Computed values

We ran DFT-r2SCAN on the IrRhCa2O6(10-1) surface (No. 12) and found that its electron work function is 5.27 eV.
We ran DFT-r2SCAN on the (112) surface of Ce2Ni3ZnSi4 (P-4m2) and found that its electron work function is 3.75 eV.
When the (10-10) surface of Fe3Co4Ge2 (P-3m1) is calculated with DFT-r2SCAN, the electron work function is 4.48 eV.
We ran DFT-r2SCAN on the Sc4LiGe4(121) surface (No. 62) and found that its electron work function is 2.84 eV.